With HSE (25% exact exchange in Si, 33% in Ge) defect energies with mass action, we obtain for Si, doped with 10^19.75 cm⁻³ Ga, grown at 1200 °C with 10^−1 bar of hydrogen, annealed at 300 °C (remark: in holes, at the solubility limit) a log10 of the doping limit per cm³ of 20.06.
With r2SCAN, we obtain for 4H-SiC:Al ([Al] = 10^19.25 cm⁻³, growth temperature 1400 °C, anion share 1) (remark: in holes, at the solubility limit) a log10 of the doping limit per cm³ of 19.06.